DFT results

With PBEsol, we obtain for low quartz (SiO2) (+3% biaxial strain in the (0001) plane, other dimensions held) a calculated band gap of 5.55 eV. In experiments on unstrained SiO2 (quartz, P3121), the band gap is 9.0 eV (approximate).